Calculated properties

Task: estimate the r²SCAN result for Co3RuSb8 (P2/m).
Answer: imaginary part of the dielectric constant due to interband transitions at 0.5 eV 5.7, imaginary part of the dielectric constant due to interband transitions at 0.75 eV 9.1, imaginary part of the dielectric constant due to interband transitions at 1 eV 9.5, imaginary part of the dielectric constant due to interband transitions at 1.25 eV 10, imaginary part of the dielectric constant due to interband transitions at 1.5 eV 11 and imaginary part of the dielectric constant due to interband transitions at 2 eV 19

Task: estimate the r²SCAN result for Ca₂MgZn (Cmcm).
Answer: imaginary part of the dielectric constant due to interband transitions at 3 eV 3.7 and imaginary part of the dielectric constant due to interband transitions at 5 eV 3.6

Task: estimate the r²SCAN result for Ca₅In₂ (R3̄m).
Answer: imaginary part of the dielectric constant due to interband transitions at 3 eV 7.1 and imaginary part of the dielectric constant due to interband transitions at 5 eV 3.1

Task: estimate the r²SCAN result for Ca₂RhAg (Fm3̄m).
Answer: imaginary part of the dielectric constant due to interband transitions at 3 eV 4.4 and imaginary part of the dielectric constant due to interband transitions at 5 eV 3.4

Task: estimate the r²SCAN result for IrZn₄ (Im3̄m).
Answer: imaginary part of the dielectric constant due to interband transitions at 0.5 eV 27, imaginary part of the dielectric constant due to interband transitions at 0.75 eV 19, imaginary part of the dielectric constant due to interband transitions at 1 eV 12, imaginary part of the dielectric constant due to interband transitions at 1.25 eV 8.8, imaginary part of the dielectric constant due to interband transitions at 1.5 eV 8.9 and imaginary part of the dielectric constant due to interband transitions at 2 eV 13

Q: What does r²SCAN give for Ir12In2Si7 (P-6)?
A: The imaginary part of the dielectric constant due to interband transitions at 3 eV is 18 and the imaginary part of the dielectric constant due to interband transitions at 5 eV is 9.9.

Q: What does r²SCAN give for Mg₃CoAl₃Si₂ (P6̄2m)?
A: The imaginary part of the dielectric constant due to interband transitions at 3 eV is 31 and the imaginary part of the dielectric constant due to interband transitions at 5 eV is 6.7.

Task: estimate the r²SCAN result for ScRh₂Ge (I4/mmm).
Answer: imaginary part of the dielectric constant due to interband transitions at 0.5 eV 12, imaginary part of the dielectric constant due to interband transitions at 0.75 eV 14, imaginary part of the dielectric constant due to interband transitions at 1 eV 14, imaginary part of the dielectric constant due to interband transitions at 1.25 eV 13, imaginary part of the dielectric constant due to interband transitions at 1.5 eV 14 and imaginary part of the dielectric constant due to interband transitions at 2 eV 16

Task: estimate the r²SCAN result for LiPt (P-6m2).
Answer: imaginary part of the dielectric constant due to interband transitions at 3 eV 4.5 and imaginary part of the dielectric constant due to interband transitions at 5 eV 6.3

Task: estimate the r²SCAN result for PdIn₃Sn (C2/m).
Answer: imaginary part of the dielectric constant due to interband transitions at 3 eV 9.5 and imaginary part of the dielectric constant due to interband transitions at 5 eV 3.7

Task: estimate the r²SCAN result for Mn₂Co₂NiRhGa₂ (P4̄m2).
Answer: imaginary part of the dielectric constant due to interband transitions at 3 eV 16 and imaginary part of the dielectric constant due to interband transitions at 5 eV 7.9

Task: estimate the r²SCAN result for TaIr4Al5 (P4/mmm).
Answer: imaginary part of the dielectric constant due to interband transitions at 3 eV 13 and imaginary part of the dielectric constant due to interband transitions at 5 eV 8.9

Q: What does r²SCAN give for Bi₂PtO₄ (P4/ncc)?
A: The imaginary part of the dielectric constant due to interband transitions at 0.5 eV is 1.9, the imaginary part of the dielectric constant due to interband transitions at 0.75 eV is 2.8, the imaginary part of the dielectric constant due to interband transitions at 1 eV is 3.3, the imaginary part of the dielectric constant due to interband transitions at 1.25 eV is 1.5, the imaginary part of the dielectric constant due to interband transitions at 1.5 eV is 1.2 and the imaginary part of the dielectric constant due to interband transitions at 2 eV is 1.1.

Q: What does r²SCAN give for Nb2Ir2In (P4/mbm)?
A: The imaginary part of the dielectric constant due to interband transitions at 0.5 eV is 47, the imaginary part of the dielectric constant due to interband transitions at 0.75 eV is 28, the imaginary part of the dielectric constant due to interband transitions at 1 eV is 28, the imaginary part of the dielectric constant due to interband transitions at 1.25 eV is 33, the imaginary part of the dielectric constant due to interband transitions at 1.5 eV is 34 and the imaginary part of the dielectric constant due to interband transitions at 2 eV is 30.

Q: What does r²SCAN give for MgPtZn₂ (Pnma)?
A: The imaginary part of the dielectric constant due to interband transitions at 0.5 eV is 75, the imaginary part of the dielectric constant due to interband transitions at 0.75 eV is 39, the imaginary part of the dielectric constant due to interband transitions at 1 eV is 28, the imaginary part of the dielectric constant due to interband transitions at 1.25 eV is 31, the imaginary part of the dielectric constant due to interband transitions at 1.5 eV is 25 and the imaginary part of the dielectric constant due to interband transitions at 2 eV is 16.

Q: What does r²SCAN give for La₂PdZn₅ (Cmcm)?
A: The imaginary part of the dielectric constant due to interband transitions at 0.5 eV is 101, the imaginary part of the dielectric constant due to interband transitions at 0.75 eV is 74, the imaginary part of the dielectric constant due to interband transitions at 1 eV is 53, the imaginary part of the dielectric constant due to interband transitions at 1.25 eV is 40, the imaginary part of the dielectric constant due to interband transitions at 1.5 eV is 28 and the imaginary part of the dielectric constant due to interband transitions at 2 eV is 15.